According to HSEsol, tetragonal BaHfP$_{2}$ in I$\bar{4}$2d, No. 122 has an optical permittivity ε$_{opt}$ of 8.50, a frequency of the lowest-lying optic mode at the zone centre of 64 1/cm and a highest Γ-point phonon frequency including LO–TO splitting of 404 1/cm.